Simulation summary

aqueous cleavage of the Si-Si bond of SiH-Si under the dimer of a nine-atom cage cut from Si(100) and capped with H (a cluster model of silicon) by water, direct reaction in pure water with 3 more waters included explicitly, no intermediate adduct / PBE0-D3(BJ)/SMD//B3LYP-D4 (remark: this method missed its lab check) / Gibbs free energy of the reactant complex relative to the separated reactants at 25 °C: 22.2 kJ/mol / Gibbs energy of the first transition state relative to the separated reactants (Si-O forms, Si-Si breaks and 2 H transfers, 25 °C): 127.3 kJ/mol / Gibbs free energy of the intermediate (bond cleaved, new group on the central atom) relative to the separated reactants at 25 °C: 104.7 kJ/mol / ΔG‡ of TS2 (2 H transfers) measured from the separated reactants at 25 °C: 101.4 kJ/mol / relative Gibbs energy of the post-reaction complex (25 °C, separated reactants as zero): -16.5 kJ/mol
aqueous-phase oxidation of Ge(SiH$_3$)(OH)$_2$-SiH$_3$ (a model cluster for SiGe) with H$_2$O$_2$ at the Ge-Si bond, 1 further explicit water, etchant at 1 mol/L, multistep oxidation / r²SCAN-D4/SMD//B3LYP-D4 (remark: this method missed its lab check) / Gibbs free energy of the reactant complex relative to the separated reactants at 25 °C: 15.9 kJ/mol / ΔG(separated reactants → TS1) for Si-O formation with 2 H transfers at 25 °C: 72.6 kJ/mol / Gibbs free energy change from the isolated reactants to the first intermediate, in which the bond remains intact, at 25 °C: 79.7 kJ/mol / ΔG$_{TS2}$ relative to the free reactants (Ge-Si breaking, T = 25 °C): 89.8 kJ/mol / ΔG of IM2 relative to isolated reactants at 25 °C (bond broken, vacated site empty): 39.7 kJ/mol / Gibbs energy of the third transition state relative to the separated reactants (Ge-O forms, O-O breaks and 2 H transfers, 25 °C): 54.6 kJ/mol
the aqueous cleavage of the B-O bond of B(OH)2-OSi(OH)3 (a cluster model of borosilicate glass) by H2PO4⁻, 3 further explicit waters, etchant at 1 mol/L, associative path / PBE0-D3(BJ)/SMD//B3LYP-D4 (remark: this method missed its lab check) / Gibbs free energy of the reactant complex relative to the separated reactants at 25 °C: -12.5 kJ/mol / Gibbs free energy of the first transition state (B-O bond formation) relative to the separated reactants at 25 °C: 18.9 kJ/mol / Gibbs free energy of the first intermediate (adduct) relative to the separated reactants at 25 °C: 6.5 kJ/mol / G$_{rel}$ of intermediate 2 (adduct, 25 °C, reference: reactants at infinite separation): 31.9 kJ/mol / relative Gibbs energy of the post-reaction complex (25 °C, separated reactants as zero): -0.1 kJ/mol
Al–O bond cleavage by F⁻ in the aluminum silicate cluster model Al(OH)$_2$(H$_2$O)-OSi(OH)$_3$ in aqueous solution, 3 additional explicit waters, etchant concentration 1 mol/L, via initial coordination of the entering group to the metal / PBE0-D3(BJ)/SMD//B3LYP-D4 (remark: this method missed its lab check; includes the metal's uptake of water; the metal may hold too few waters; forms with a further bridge, which can be much lower, were left out) / Gibbs free energy of the reactant complex relative to the separated reactants at 25 °C: -21.0 kJ/mol / Gibbs free energy of the first transition state (Al-F bond formation) relative to the separated reactants at 25 °C: 13.5 kJ/mol / ΔG for forming the first intermediate, with the bond unbroken and a new non-water ligand on the metal, from the separate reactants at 25 °C: -57.4 kJ/mol / ΔG‡ of TS2 (2 H transfers) measured from the separated reactants at 25 °C: 7.8 kJ/mol / ΔG of the second intermediate vs. separated reactants (bond intact, new ligand other than H2O on the metal, 25 °C): -9.9 kJ/mol / relative Gibbs energy of the post-reaction complex (25 °C, separated reactants as zero): -37.3 kJ/mol
reaction of HCl with Hf(OH)$_3$–OHf(OH)$_3$ (model compound for HfO$_2$) that cleaves the Hf–O linkage in aqueous solution, 3 extra explicit H2O, [preassociated etchant] = 1 M, via initial coordination of the entering group to the metal / PBE0-D3(BJ)/SMD//B3LYP-D4 (remark: this method missed its lab check; includes the metal's uptake of water; the metal may hold too few waters; forms with a further bridge, which can be much lower, were left out) / Gibbs free energy of the reactant complex relative to the separated reactants at 25 °C: -91.4 kJ/mol / Gibbs free energy of the first transition state (Hf-Cl bond formation) relative to the separated reactants at 25 °C: -71.6 kJ/mol / ΔG(INT) relative to isolated reactants (bond unbroken, new metal-bound group other than H₂O, T = 25 °C): -111.8 kJ/mol / ΔG$_{TS2}$ relative to the free reactants (Hf-O breaking, T = 25 °C): -61.8 kJ/mol / relative Gibbs energy of the post-reaction complex (25 °C, separated reactants as zero): -73.9 kJ/mol
H$_3$PO$_4$-induced splitting of the Si–N bond in a water-solvated silicon nitride cluster (Si(NH$_2$)$_2$F-NHSiH$_3$), associative attack at 1 molar etchant, with 4 more water molecules included explicitly / r²SCAN-D4/SMD//B3LYP-D4 (remark: this method missed its lab check) / Gibbs free energy of the reactant complex relative to the separated reactants at 25 °C: 0.9 kJ/mol / Gibbs free energy of the first transition state (Si-O bond formation) relative to the separated reactants at 25 °C: 0.5 kJ/mol / Gibbs free energy of the first intermediate (adduct) relative to the separated reactants at 25 °C: -40.7 kJ/mol / ΔG‡ of TS2 (2 H transfers) measured from the separated reactants at 25 °C: -25.8 kJ/mol / G$_{rel}$ of intermediate 2 (adduct, 25 °C, reference: reactants at infinite separation): -64.4 kJ/mol / free-energy change at 25 °C on going from the isolated reactants to the third transition state (formation of the Si-O bond): -40.0 kJ/mol
Ge-N bond breaking by aqueous HF etchant on surface-oxidized Ge nitride (surface cluster model Ge(OH)$_3$-NHGe(OH)$_3$), associative attack at 1 molar etchant, with 3 more water molecules included explicitly / LC-ωPBE-D3(BJ)/SMD//B3LYP-D4 (remark: this method missed its lab check) / Gibbs free energy of the reactant complex relative to the separated reactants at 25 °C: 19.6 kJ/mol / activation free energy ΔG‡ from the isolated reactants to TS1 at 25 °C (H transfer with formation of the Ge-F bond): 29.6 kJ/mol / Gibbs free energy of the first intermediate (adduct) relative to the separated reactants at 25 °C: 21.3 kJ/mol / Gibbs energy ΔG of transition state 2 (transfer of hydrogen) relative to the infinitely separated reactants at 25 °C: 25.9 kJ/mol / G$_{rel}$ of intermediate 2 (adduct, 25 °C, reference: reactants at infinite separation): -14.6 kJ/mol / Gibbs energy ΔG of the Ge–N bond-breaking transition state TS3 at 25 °C referenced to infinitely separated reactants: 8.9 kJ/mol
aqueous cleavage of the Si-N bond of Si(OPO(OH)2)(OH)2-NHSiH3 (a cluster model of nitride in phosphoric acid) by F⁻, associative attack at 1 molar etchant, with 3 more water molecules included explicitly / r²SCAN-D4/SMD//B3LYP-D4 (remark: this method missed its lab check) / Gibbs free energy of the reactant complex relative to the separated reactants at 25 °C: -44.4 kJ/mol / activation free energy ΔG‡ from the isolated reactants to TS1 at 25 °C (H transfer with formation of the Si-F bond): -14.1 kJ/mol / Gibbs free energy of the first intermediate (adduct) relative to the separated reactants at 25 °C: -46.2 kJ/mol / ΔG‡ of TS2 (2 H transfers) measured from the separated reactants at 25 °C: -17.8 kJ/mol / G$_{rel}$ of intermediate 2 (adduct, 25 °C, reference: reactants at infinite separation): -52.7 kJ/mol / Gibbs energy ΔG of the Si–N bond-breaking transition state TS3 at 25 °C referenced to infinitely separated reactants: -44.1 kJ/mol
Zr-N bond breaking by aqueous HCl etchant on surface-oxidized Zr nitride (surface cluster model ZrF$_3$-NHZr(OH)$_3$), 3 extra explicit H2O, [preassociated etchant] = 1 M, via initial coordination of the entering group to the metal / r²SCAN-D4/SMD//B3LYP-D4 (remark: this method missed its lab check; includes the metal's uptake of water; the metal may hold too few waters; forms with a further bridge, which can be much lower, were left out) / Gibbs free energy of the reactant complex relative to the separated reactants at 25 °C: -165.3 kJ/mol / Gibbs free energy of the first transition state (Zr-Cl bond formation) relative to the separated reactants at 25 °C: -139.1 kJ/mol / ΔG(INT) relative to isolated reactants (bond unbroken, new metal-bound group other than H₂O, T = 25 °C): -187.4 kJ/mol / ΔG$_{TS2}$ relative to the free reactants (Zr-N breaking, T = 25 °C): -127.7 kJ/mol / relative Gibbs energy of the post-reaction complex (25 °C, separated reactants as zero): -230.2 kJ/mol
Si–O bond cleavage in SiF$_3$-OSiH$_3$ (a cluster model of SiO$_2$) by H$_3$PO$_4$ together with H$_3$O⁺ in aqueous solution, reactants plus 3 explicit H2O, preformed etchant complex conc. 1 M, associative mechanism / ωB97M-V/SMD//B3LYP-D4 (remark: this method missed its lab check) / Gibbs free energy of the reactant complex relative to the separated reactants at 25 °C: 23.3 kJ/mol / Gibbs free energy of the first transition state (Si-O bond formation) relative to the separated reactants at 25 °C: 33.3 kJ/mol / Gibbs free energy of the first intermediate (adduct) relative to the separated reactants at 25 °C: 15.1 kJ/mol / Gibbs energy ΔG of transition state 2 (transfer of hydrogen) relative to the infinitely separated reactants at 25 °C: 38.4 kJ/mol / G$_{rel}$ of intermediate 2 (adduct, 25 °C, reference: reactants at infinite separation): 36.1 kJ/mol / relative Gibbs energy of the post-reaction complex (25 °C, separated reactants as zero): 26.1 kJ/mol
aqueous etching reaction in which HF acts with ethanoic acid to split the Si–N bond of Si(OH)$_3$-N(SiH$_3$)$_2$ (a model cluster for Si3N4), reactants plus 3 explicit H2O, preformed etchant complex conc. 1 M, associative mechanism / r²SCAN-D4/SMD//B3LYP-D4 (remark: this method missed its lab check) / Gibbs free energy of the reactant complex relative to the separated reactants at 25 °C: 6.9 kJ/mol / Gibbs free energy of the first transition state (Si-F bond formation) relative to the separated reactants at 25 °C: 47.5 kJ/mol / Gibbs free energy of the first intermediate (adduct) relative to the separated reactants at 25 °C: 20.4 kJ/mol / ΔG‡ of TS2 (2 H transfers) measured from the separated reactants at 25 °C: 54.1 kJ/mol / G$_{rel}$ of intermediate 2 (adduct, 25 °C, reference: reactants at infinite separation): 14.6 kJ/mol / Gibbs energy ΔG of the Si–N bond-breaking transition state TS3 at 25 °C referenced to infinitely separated reactants: 22.3 kJ/mol
Si–N scission of a water-solvated silicon nitride cluster (Si(NH$_2$)$_3$-NHSiH$_3$) by HF in combination with the H$_3$O⁺ cation, reactants plus 3 explicit H2O, preformed etchant complex conc. 1 M, associative mechanism / ωB97M-V/SMD//B3LYP-D4 (remark: this method missed its lab check) / Gibbs free energy of the reactant complex relative to the separated reactants at 25 °C: -36.1 kJ/mol / Gibbs free energy of the first transition state (Si-F bond formation) relative to the separated reactants at 25 °C: -27.4 kJ/mol / Gibbs free energy of the first intermediate (adduct) relative to the separated reactants at 25 °C: -113.7 kJ/mol / ΔG of TS2 vs. separated reactants (Si–O formation, 25 °C): -83.0 kJ/mol / G$_{rel}$ of intermediate 2 (adduct, 25 °C, reference: reactants at infinite separation): -90.7 kJ/mol / Gibbs free energy of TS3 (2 H transfers) relative to the separated reactants at 25 °C: -83.5 kJ/mol
the aqueous cleavage of the Si-C bond of Si(OH)3-CH3 (a cluster model of a low-k organosilicate) by F⁻ with NH4⁺, 3 further explicit waters, etchant at 1 mol/L, its parts already together, associative path / DLPNO-CCSD(T)/CBS//B3LYP-D4 plus ωB97M-V/SMD solvation (remark: this method missed its lab check) / Gibbs free energy of the reactant complex relative to the separated reactants at 25 °C: 16.9 kJ/mol / Gibbs free energy of the first transition state (Si-F bond formation) relative to the separated reactants at 25 °C: 60.6 kJ/mol / ΔG(separated reactants → intermediate adduct) at 25 °C: 43.6 kJ/mol / Gibbs free energy of TS2 (Si–C bond cleavage with H transfer) relative to the separated reactants at 25 °C: 167.4 kJ/mol / relative Gibbs energy of the post-reaction complex (25 °C, separated reactants as zero): -68.4 kJ/mol
aqueous reaction of the OH⁻ anion with Zn(OH)(H$_2$O)$_2$-OGa(OH)$_2$(H$_2$O) (a model cluster for oxides of In, Ga, Zn or Sn, including IGZO and ITO) that breaks the Zn-O bond, hydrolytic pathway, 1 M etchant, 3 added explicit waters / ωB97M-V/SMD//B3LYP-D4 (remark: this method missed its lab check; includes the metal's uptake of water; the metal may hold too few waters; forms with a further bridge, which can be much lower, were left out) / Gibbs free energy of the reactant complex relative to the separated reactants at 25 °C: -30.4 kJ/mol / ΔG(separated reactants → TS) at 25 °C for Zn–O rupture: -2.7 kJ/mol / relative Gibbs energy of the post-reaction complex (25 °C, separated reactants as zero): -19.9 kJ/mol
Si-O acid hydrolysis step in wet etching of Hf silicate with aqueous H$_3$O⁺ (cluster model Si(OH)$_3$-OHf(OH)$_3$), associative attack at 1 molar etchant, with 3 more water molecules included explicitly / r²SCAN-D4/SMD//B3LYP-D4 (remark: this method missed its lab check; includes the metal's uptake of water; the metal may hold too few waters; forms with a further bridge, which can be much lower, were left out) / Gibbs free energy of the reactant complex relative to the separated reactants at 25 °C: -56.3 kJ/mol / Gibbs free energy of the first transition state (Si-O bond formation) relative to the separated reactants at 25 °C: 16.2 kJ/mol / Gibbs free energy of the first intermediate (adduct) relative to the separated reactants at 25 °C: 6.8 kJ/mol / Gibbs energy ΔG of transition state 2 (transfer of hydrogen) relative to the infinitely separated reactants at 25 °C: 3.3 kJ/mol / G$_{rel}$ of intermediate 2 (adduct, 25 °C, reference: reactants at infinite separation): -4.5 kJ/mol / Gibbs energy ΔG of the Si–O bond-breaking transition state TS3 at 25 °C referenced to infinitely separated reactants: 9.9 kJ/mol
breaking in water of the molybdenum–oxygen bond of MoO$_2$(OH)-OMoO$_2$OH, a cluster mimicking MoO$_3$, by NH$_2$OH binding through its own oxygen, 3 additional explicit waters, etchant concentration 1 mol/L, via initial coordination of the entering group to the metal / LC-ωPBE-D3(BJ)/SMD//B3LYP-D4 (remark: this method missed its lab check; includes the metal's uptake of water; the metal may hold too few waters; forms with a further bridge, which can be much lower, were left out) / Gibbs free energy of the reactant complex relative to the separated reactants at 25 °C: -31.1 kJ/mol / activation free energy ΔG‡ from the isolated reactants to TS1 at 25 °C (H transfer with formation of the Mo-O bond): -9.1 kJ/mol / ΔG(INT) relative to isolated reactants (bond unbroken, new metal-bound group other than H₂O, T = 25 °C): -15.4 kJ/mol / relative Gibbs energy of the post-reaction complex (25 °C, separated reactants as zero): 13.6 kJ/mol
aqueous cleavage of the Ge-Si bond of GeH-Si at a corner of a ten-atom cage cut from silicon and capped with H, as on a (111) face, with Si elsewhere (a cluster model of SiGe) by HF, 3 additional explicit water molecules, 1 M etchant, direct pathway without adduct formation / r²SCAN-D4/SMD//B3LYP-D4 (remark: this method missed its lab check) / Gibbs free energy of the reactant complex relative to the separated reactants at 25 °C: 29.3 kJ/mol / Gibbs energy of activation Δ‡G at 25 °C referenced to the separated reactants (Ge–F bond making, Ge–Si bond breaking, hydrogen transfer): 184.9 kJ/mol / relative Gibbs energy of the post-reaction complex (25 °C, separated reactants as zero): 48.7 kJ/mol
Si-Si bond cleavage in Si(OH)F$_2$-SiH$_3$ (a cluster model of silicon) by HF$_2$⁻ in aqueous solution, associative attack at 1 molar etchant, with 3 more water molecules included explicitly / ωB97M-V/C-PCM//B3LYP-D4 (remark: this method missed its lab check) / Gibbs free energy of the reactant complex relative to the separated reactants at 25 °C: 18.7 kJ/mol / activation free energy ΔG‡ from the isolated reactants to TS1 at 25 °C (H transfer with formation of the Si-F bond): 21.1 kJ/mol / Gibbs free energy of the first intermediate (adduct) relative to the separated reactants at 25 °C: 0.1 kJ/mol / relative Gibbs energy of TS2 at 25 °C (forming Si–F bond, 3 H transfers, separated reactants = 0): 42.4 kJ/mol / G$_{rel}$ of intermediate 2 (adduct, 25 °C, reference: reactants at infinite separation): -7.3 kJ/mol / Gibbs energy of the third transition state relative to the separated reactants (Si-Si breaks, 25 °C): 52.9 kJ/mol
the aqueous cleavage of the Ga-O bond of Ga(OH)2(H2O)-OZn(OH)(H2O)2 (a cluster model of an oxide of In, Ga, Zn or Sn, such as IGZO or ITO) by HF2⁻, 3 further explicit waters, etchant at 1 mol/L, a path on which the metal first binds the new group / ωB97M-V/C-PCM//B3LYP-D4 (remark: this method missed its lab check; includes the metal's uptake of water; the metal may hold too few waters; forms with a further bridge, which can be much lower, were left out) / Gibbs free energy of the reactant complex relative to the separated reactants at 25 °C: -26.0 kJ/mol / Gibbs free energy of the first transition state (Ga-F bond formation) relative to the separated reactants at 25 °C: -12.8 kJ/mol / ΔG(INT) relative to isolated reactants (bond unbroken, new metal-bound group other than H₂O, T = 25 °C): -20.6 kJ/mol / ΔG$_{TS2}$ relative to the free reactants (Ga-O breaking, T = 25 °C): -4.6 kJ/mol / relative Gibbs energy of the post-reaction complex (25 °C, separated reactants as zero): -11.9 kJ/mol
water attack facilitated by H$_2$SO$_4$(aq) on the SiN_x model cluster SiF$_3$-N(SiH$_3$)$_2$ with rupture of the Si–N bond, reactants plus 3 explicit H2O, preformed etchant complex conc. 1 M, associative mechanism / ωB97M-V/SMD//B3LYP-D4 (remark: this method missed its lab check) / Gibbs free energy of the reactant complex relative to the separated reactants at 25 °C: 24.4 kJ/mol / activation free energy ΔG‡ from the isolated reactants to TS1 at 25 °C (H transfer with formation of the Si-O bond): 39.0 kJ/mol / Gibbs free energy of the first intermediate (adduct) relative to the separated reactants at 25 °C: 34.4 kJ/mol / Gibbs energy ΔG of transition state 2 (transfer of hydrogen) relative to the infinitely separated reactants at 25 °C: 47.5 kJ/mol / G$_{rel}$ of intermediate 2 (adduct, 25 °C, reference: reactants at infinite separation): 20.7 kJ/mol / free-energy change at 25 °C on going from the isolated reactants to the third transition state (formation of the Si-O bond): 44.1 kJ/mol
aqueous Ge-Si scission with F⁻ as the etching species (Ge(GeH$_3$)$_2$(OH)-SiH$_3$ cluster for SiGe), 3 additional explicit water molecules, 1 M etchant, direct pathway without adduct formation / PBE0-D3(BJ)/SMD//B3LYP-D4 (remark: this method missed its lab check) / Gibbs free energy of the reactant complex relative to the separated reactants at 25 °C: 24.1 kJ/mol / Gibbs free energy of the intermediate (bond cleaved, new group on the central atom) relative to the separated reactants at 25 °C: 136.3 kJ/mol / Gibbs energy ΔG of transition state 2 (transfer of hydrogen) relative to the infinitely separated reactants at 25 °C: 139.0 kJ/mol / relative Gibbs energy of the post-reaction complex (25 °C, separated reactants as zero): 53.6 kJ/mol
the aqueous cleavage of the Ge-Ge bond of Ge(GeH3)2F-GeH3 (a cluster model of germanium) by OH⁻, 3 further explicit waters, etchant at 1 mol/L / PBE0-D3(BJ)/SMD//B3LYP-D4 (remark: this method missed its lab check) / Gibbs free energy of the reactant complex relative to the separated reactants at 25 °C: 29.1 kJ/mol / relative Gibbs energy of the post-reaction complex (25 °C, separated reactants as zero): 23.1 kJ/mol
OH⁻-mediated W–O bond scission in the WO$_3$ model cluster WO$_2$(OH)-OWO$_2$OH in water, 1 further explicit water, etchant at 1 mol/L, hydrolysis / ωB97M-V/C-PCM//B3LYP-D4 (remark: this method missed its lab check; includes the metal's uptake of water; the metal may hold too few waters; with so few waters the separated reactants lie too high, so the etchant seems too reactive; forms with a further bridge, which can be much lower, were left out) / Gibbs free energy of the reactant complex relative to the separated reactants at 25 °C: -133.2 kJ/mol / ΔG(separated reactants → TS) at 25 °C for W–O rupture: -151.0 kJ/mol / relative Gibbs energy of the post-reaction complex (25 °C, separated reactants as zero): -144.7 kJ/mol
the aqueous cleavage of the Ge-O bond of GeH2(GeH3)-OH (a cluster model of germanium) by HF2⁻, 3 further explicit waters, etchant at 1 mol/L, associative path / LC-ωPBE-D3(BJ)/SMD//B3LYP-D4 (remark: this method missed its lab check) / Gibbs free energy of the reactant complex relative to the separated reactants at 25 °C: 21.8 kJ/mol / ΔG(separated reactants → intermediate adduct) at 25 °C: 31.4 kJ/mol / relative Gibbs energy of the post-reaction complex (25 °C, separated reactants as zero): 12.5 kJ/mol
aqueous cleavage of the Si-C bond of Si(OH)3-CH2NH2 (a cluster model of a low-k film, as made or after a plasma) by F⁻, associative attack at 1 molar etchant, with 3 more water molecules included explicitly / ωB97M-V/SMD//B3LYP-D4 (remark: this method missed its lab check) / Gibbs free energy of the reactant complex relative to the separated reactants at 25 °C: 15.4 kJ/mol / Gibbs free energy of the first transition state (Si-F bond formation) relative to the separated reactants at 25 °C: 67.9 kJ/mol / ΔG(separated reactants → intermediate adduct) at 25 °C: 52.2 kJ/mol / Gibbs free energy of TS2 (Si–C bond cleavage with H transfer) relative to the separated reactants at 25 °C: 112.1 kJ/mol / relative Gibbs energy of the post-reaction complex (25 °C, separated reactants as zero): -81.4 kJ/mol
the aqueous cleavage of the In-Sb bond of In(OH)2(H2O)-SbH2 (a cluster model of InSb) by water, 3 further explicit waters, in pure water, hydrolysis / ωB97M-V/SMD//B3LYP-D4 (remark: this method missed its lab check; includes the metal's uptake of water; the metal may hold too few waters) / Gibbs free energy of the reactant complex relative to the separated reactants at 25 °C: -3.7 kJ/mol / Gibbs energy of the first transition state relative to the separated reactants (2 H transfers, 25 °C): 126.2 kJ/mol / relative Gibbs free energy of the intermediate at 25 °C (bond not yet cleaved, nothing new on the metal centre apart from water, separated reactants = 0): 63.1 kJ/mol / relative Gibbs energy of the post-reaction complex (25 °C, separated reactants as zero): 64.6 kJ/mol
Si-Sn bond oxidation in SiGeSn (modeled as a SiH$_2$(OH)-SnH$_3$ cluster) by peracetic acid (PAA) in aqueous solution, multistep oxidation in 1 M etchant with 3 extra explicit solvent waters / ωB97M-V/C-PCM//B3LYP-D4 (remark: this method missed its lab check) / Gibbs free energy of the reactant complex relative to the separated reactants at 25 °C: 19.1 kJ/mol / ΔG(separated reactants → TS1) for Si-O formation with 2 H transfers at 25 °C: 77.4 kJ/mol / ΔG(separated reactants → intermediate adduct) at 25 °C: 67.1 kJ/mol / Gibbs energy at 25 °C of the 2nd TS (forming bond Sn–O, breaking bonds Si–Sn and O–O, one hydrogen transfer) minus that of the separated reactants: 85.1 kJ/mol / relative Gibbs energy of the post-reaction complex (25 °C, separated reactants as zero): -436.4 kJ/mol
aqueous Si–N cleavage in a silicon nitride cluster model (ring Si(OH)$_2$NH(SiH$_2$NH)$_3$, site Si(OH)$_2$-NH, etchant HF), associative attack at 1 molar etchant, with 3 more water molecules included explicitly / LC-ωPBE-D3(BJ)/SMD//B3LYP-D4 (remark: this method missed its lab check) / Gibbs free energy of the reactant complex relative to the separated reactants at 25 °C: 27.0 kJ/mol / Gibbs free energy of the first transition state (Si-F bond formation) relative to the separated reactants at 25 °C: 46.1 kJ/mol / Gibbs free energy of the first intermediate (adduct) relative to the separated reactants at 25 °C: 3.6 kJ/mol / G$_{rel}$ of intermediate 2 (adduct, 25 °C, reference: reactants at infinite separation): 2.9 kJ/mol / ΔG$_{TS2}$ relative to the free reactants (Si-N breaking, T = 25 °C): 13.9 kJ/mol / relative Gibbs energy of the post-reaction complex (25 °C, separated reactants as zero): -28.0 kJ/mol
the aqueous oxidation of the Ge-Si bond of GeH(GeH3)(SiH3)-SiH3 (a cluster model of SiGe) by HO2⁻, 3 further explicit waters, etchant at 1 mol/L, multistep oxidation / r²SCAN-D4/SMD//B3LYP-D4 (remark: this method missed its lab check) / Gibbs free energy of the reactant complex relative to the separated reactants at 25 °C: 20.1 kJ/mol / Gibbs free energy of the first transition state (Si-O bond formation) relative to the separated reactants at 25 °C: 34.1 kJ/mol / Gibbs free energy change from the isolated reactants to the first intermediate, in which the bond remains intact, at 25 °C: 7.9 kJ/mol / ΔG of IM2 relative to isolated reactants at 25 °C (bond broken, vacated site empty): 10.2 kJ/mol / Gibbs energy of the third transition state relative to the separated reactants (Ge-O forms and O-O breaks, 25 °C): 18.2 kJ/mol / relative Gibbs energy of the post-reaction complex (25 °C, separated reactants as zero): -402.5 kJ/mol
Si-N hydrolysis step in acidic wet etching of SiCN (modeled by the Si(NH$_2$)$_3$-N(CH$_3$)$_2$ cluster) with aqueous H$_3$O⁺, associative attack at 1 molar etchant, with 3 more water molecules included explicitly / ωB97M-V/SMD//B3LYP-D4 (remark: this method missed its lab check) / Gibbs free energy of the reactant complex relative to the separated reactants at 25 °C: -43.9 kJ/mol / Gibbs free energy of the first transition state (Si-O bond formation) relative to the separated reactants at 25 °C: -16.5 kJ/mol / Gibbs free energy of the first intermediate (adduct) relative to the separated reactants at 25 °C: -24.2 kJ/mol / ΔG‡ of TS2 (3 H transfers) measured from the separated reactants at 25 °C: -9.2 kJ/mol / G$_{rel}$ of intermediate 2 (adduct, 25 °C, reference: reactants at infinite separation): -96.1 kJ/mol / Gibbs energy of the third activated complex (breaking of the Si-N bond and transfer of H) minus that of the separated reactants at 25 °C: -59.0 kJ/mol
H$_3$PO$_4$-assisted hydrolysis of the Si–O bond in the SiO$_2$ cluster model Si(OSiH$_3$)$_3$-OH in aqueous solution, associative attack at 1 molar etchant, with 3 more water molecules included explicitly / LC-ωPBE-D3(BJ)/SMD//B3LYP-D4 (remark: this method missed its lab check) / Gibbs free energy of the reactant complex relative to the separated reactants at 25 °C: 13.0 kJ/mol / ΔG(separated reactants → TS1) for Si-O formation with 2 H transfers at 25 °C: 72.7 kJ/mol / ΔG(separated reactants → intermediate adduct) at 25 °C: 67.1 kJ/mol / ΔG$_{TS2}$ relative to the free reactants (Si-O breaking, T = 25 °C): 73.6 kJ/mol / relative Gibbs energy of the post-reaction complex (25 °C, separated reactants as zero): 20.1 kJ/mol
HF-aided reaction of liquid water with Si(SiH$_3$)$_3$-Br (a cluster model of silicon after a halogen etch) that breaks the Si-Br bond, associative attack at 1 molar etchant, with 3 more water molecules included explicitly / ωB97M-V/C-PCM//B3LYP-D4 (remark: this method missed its lab check) / Gibbs free energy of the reactant complex relative to the separated reactants at 25 °C: 30.6 kJ/mol / ΔG(separated reactants → intermediate adduct) at 25 °C: 27.3 kJ/mol / relative Gibbs energy of the post-reaction complex (25 °C, separated reactants as zero): 19.3 kJ/mol